Simulation summary

oxygen vacancy near the interface of nitridation-treated SiO2 on the polar surfaces of 4H-SiC, nitrided SiO2/4H-SiC(000-1) interface 2 (C face), 1.5 Å into the a-SiO2, site coordinated by 2 Si
functional: HSE06
remark: one site in one model; a metastable level; this method missed its lab check; includes rebonding
fixed-geometry +1 → 0 level above the valence-band edge of 4H-SiC: 2.82 eV
reorganisation energy released in charge state 0 after vertical charge transition from +1: 2.35 eV
ΔQ between the relaxed geometries of charge states +1 and 0: 10.4 amu^½ Å